[one-shot HSE06 on r2SCAN+rVV10 orbitals and geometries] free-standing HfO₂ slab (parent phase: polar orthorhombic Pca21, orientation: (001), cation layers: 2), P along c, adsorption of 1 OH⁻ on the P+ surface and 1 H⁺ on the P− surface per 26 Å² (remark: not checked against measurements; rough, as the bare film leaves this phase): H₂O adsorption energy per pair of charges placed on the faces, relative to the clean slab (negative if exothermic) = -0.349 eV
[r2SCAN+rVV10] free-standing Hf₀.₅Zr₀.₅O₂ slab (parent phase: polar orthorhombic Pca21, orientation: (001), cation layers: 12), polarization along the c axis, alternating Hf/Zr layers, OH⁻ added to the positive side and H⁺ to the negative side, 1 of each per 26 Å² surface cell (remark: not checked against measurements; rough, as the bare film leaves this phase): H₂O adsorption energy per pair of charges placed on the faces, relative to the clean slab (negative if exothermic) = -2.056 eV